Calculations on Ti8Rh7Al15 (Imm2) with r2SCAN yield a density of states at the Fermi energy of 0.54 per eV per atom.

Calculations on In₈GaBi₂ (C2/m) with r2SCAN yield a density of states at the Fermi energy of 0.44 per eV per atom.

With r2SCAN, we obtain for ScHfCo₁₀ (Pmmm) a density of states at the Fermi energy of 0.86 per eV per atom.

With r2SCAN, we obtain for CaZn11Al (C2/m) a density of states at the Fermi energy of 0.21 per eV per atom.

Calculations on LaMg5Ir2 (Immm) with r2SCAN yield a density of states at the Fermi energy of 0.39 per eV per atom.

With r2SCAN, we obtain for Ca₆Ag₂Zn (Fmmm) a density of states at the Fermi energy of 0.83 per eV per atom.

With r2SCAN, we obtain for V2Ni3Ir4 (C2/m) a density of states at the Fermi energy of 0.93 per eV per atom.

Calculations on Mn₃Pd₃Pt₂ (Cmmm) with r2SCAN yield a density of states at the Fermi energy of 0.43 per eV per atom.

With r2SCAN, we obtain for FePd₂Au₃ (P1̄) a density of states at the Fermi energy of 0.45 per eV per atom.

Calculations on Cu₆ZnAl₂ (C2/c) with r2SCAN yield a density of states at the Fermi energy of 0.22 per eV per atom.

Calculations on LaAu9Bi2 (R-3m) with r2SCAN yield a density of states at the Fermi energy of 0.39 per eV per atom.

With r2SCAN, we obtain for SrCo₂Al₉ (P6/mmm) a density of states at the Fermi energy of 0.13 per eV per atom.